According to hybrid DFT (HSE06), RbCaN$_{3}$H$_{6}$ (C2/c) has a high-frequency dielectric constant ε$_{∞}$ of 2.61, an index of refraction of 1.62, an optical birefringence of 0.081, a normal-incidence reflectivity from ε$_{∞}$ of 0.056 and an electronic polarisability of 10.8 Å³ per formula unit.

At the r²SCAN and HSE06 level, Ca2NiN2 (I4/mmm) shows a high-frequency dielectric constant ε$_{∞}$ of 5.86, an ionic dielectric constant ε$_{ion}$ of 8.69, an index of refraction of 2.42, an optical birefringence of 0.472, a normal-incidence reflectivity from ε$_{∞}$ of 0.172 and an electronic polarisability of 11.3 Å³ per formula unit.

At the DFT (r2SCAN) level, MgH$_{2}$S$_{2}$O$_{8}$ (P2$_{1}$/c) shows a high-frequency dielectric constant ε$_{∞}$ of 2.30, an ionic dielectric constant ε$_{ion}$ of 2.32, an index of refraction of 1.52, an optical birefringence of 0.049, a normal-incidence reflectivity from ε$_{∞}$ of 0.042 and an electronic polarisability of 10.5 Å³ per formula unit.

According to hybrid DFT (HSE06), NbLuO$_{4}$ (C2/m) has a high-frequency dielectric constant ε$_{∞}$ of 3.78, an index of refraction of 1.94, an optical birefringence of 0.125, a normal-incidence reflectivity from ε$_{∞}$ of 0.103 and an electronic polarisability of 10.2 Å³ per formula unit.

At the hybrid DFT (HSE06) level, GaInF$_{6}$ (R-3) shows a high-frequency dielectric constant ε$_{∞}$ of 2.17, an index of refraction of 1.47, an optical birefringence of 0.011, a normal-incidence reflectivity from ε$_{∞}$ of 0.037 and an electronic polarisability of 6.95 Å³ per formula unit.

At the hybrid DFT (HSE06) level, NbPr$_{3}$O$_{4}$Cl$_{6}$ (P6$_{3}$/m) shows a high-frequency dielectric constant ε$_{∞}$ of 3.83, an index of refraction of 1.96, an optical birefringence of 0.093, a normal-incidence reflectivity from ε$_{∞}$ of 0.105 and an electronic polarisability of 32.8 Å³ per formula unit.

According to hybrid DFT (HSE06), SnCa$_{2}$SrTe$_{4}$ (P2/m) has a high-frequency dielectric constant ε$_{∞}$ of 7.68, an index of refraction of 2.77, an optical birefringence of 0.119, a normal-incidence reflectivity from ε$_{∞}$ of 0.221 and an electronic polarisability of 44.1 Å³ per formula unit.

At the hybrid DFT (HSE06) level, In$_{2}$GeTe$_{6}$ (C2/c) shows a high-frequency dielectric constant ε$_{∞}$ of 9.86, an index of refraction of 3.14, an optical birefringence of 0.810, a normal-incidence reflectivity from ε$_{∞}$ of 0.267 and an electronic polarisability of 60.4 Å³ per formula unit.

According to r²SCAN and r²SCAN+rVV10, kermesite (Sb$_{2}$OS$_{2}$) has a high-frequency dielectric constant ε$_{∞}$ of 7.81, an ionic dielectric constant ε$_{ion}$ of 20.0, an index of refraction of 2.79, an optical birefringence of 0.458, a normal-incidence reflectivity from ε$_{∞}$ of 0.224 and an electronic polarisability of 18.4 Å³ per formula unit. Measurements on it find a refractive index of 2.75 (kermesite, at 589 nm, anisotropic crystal).

At the hybrid DFT (HSE06) level, BiO(NO3) (Pcca) shows a high-frequency dielectric constant ε$_{∞}$ of 4.28, an index of refraction of 2.07, an optical birefringence of 0.013, a normal-incidence reflectivity from ε$_{∞}$ of 0.121 and an electronic polarisability of 9.14 Å³ per formula unit.

According to hybrid DFT (HSE06), SnSc$_{2}$NiO$_{6}$ (R3) has a high-frequency dielectric constant ε$_{∞}$ of 4.10, an index of refraction of 2.02, an optical birefringence of 0.039, a normal-incidence reflectivity from ε$_{∞}$ of 0.115 and an electronic polarisability of 13.9 Å³ per formula unit.

At the DFT (r2SCAN) level, AuAgSe (Cmcm) shows a high-frequency dielectric constant ε$_{∞}$ of 9.00, an ionic dielectric constant ε$_{ion}$ of 2.05, an index of refraction of 3.00, an optical birefringence of 0.095, a normal-incidence reflectivity from ε$_{∞}$ of 0.250 and an electronic polarisability of 12.4 Å³ per formula unit.

At the hybrid DFT (HSE06) level, CuLiO (I4/mmm) shows a high-frequency dielectric constant ε$_{∞}$ of 4.54, an index of refraction of 2.13, an optical birefringence of 0.098, a normal-incidence reflectivity from ε$_{∞}$ of 0.131 and an electronic polarisability of 4.35 Å³ per formula unit.

According to hybrid DFT (HSE06), BaAg2SiSe3S (P1) has a high-frequency dielectric constant ε$_{∞}$ of 6.05, an index of refraction of 2.46, an optical birefringence of 0.186, a normal-incidence reflectivity from ε$_{∞}$ of 0.178 and an electronic polarisability of 29.9 Å³ per formula unit.

According to hybrid DFT (HSE06), Na$_{2}$Se$_{2}$O$_{7}$ (P-1) has a high-frequency dielectric constant ε$_{∞}$ of 2.49, an index of refraction of 1.58, an optical birefringence of 0.071, a normal-incidence reflectivity from ε$_{∞}$ of 0.050 and an electronic polarisability of 12.2 Å³ per formula unit.

According to hybrid DFT (HSE06), AlAgCsF$_{6}$ (Pnma) has a high-frequency dielectric constant ε$_{∞}$ of 2.46, an index of refraction of 1.57, an optical birefringence of 0.181, a normal-incidence reflectivity from ε$_{∞}$ of 0.049 and an electronic polarisability of 10.7 Å³ per formula unit.